Calculated properties

Within a mean-field microkinetic model on optB88-vdW//rev-vdW-DF2 (worse than guessing on published processes), thermal-mode ALD Ir on Ir(111) (precursor: Ir(CH2CHCH2)(CO)3, co-reactant: (CH3)3CNH2) (doses: 10 Pa for 2 s then 100 Pa for 10 s, with 5 s purges) (remark: this model missed its lab check; the model has no sink for the precursor's carbon, so any that stays limits growth; no growth of Ir, with solid C favoured; that may be false, as this functional puts deposition too far uphill; a gap in growth may be false, as a full layer can jam in the model) is found to have a net Ir deposition per ALD cycle at 200 °C of 0.14 atoms/nm² and a net Ir deposition per ALD cycle at 300 °C of 0.078 atoms/nm².